anisotropic Eliashberg theory in r2SCAN run on rock-salt ScS [No. 225] finished: superconducting transition temperature from anisotropic Eliashberg theory in r2SCAN, including any correction for spin-orbit coupling = 9.2 K
r2SCAN meta-GGA run on CuSbS2 [Pnma] finished: calculated Kane energy EP of the lowest direct interband transition = 0.11 eV